Simulation summary

Mg2CdZn2Se5 (R3m) by PBE+D3 (remark: doubtful: it includes the strain energy of another functional's geometry) → E_f -0.88 eV/atom
SnReTe4 (P2/m) by WC (remark: doubtful: it includes the strain energy of another functional's geometry) → E_f 0.08 eV/atom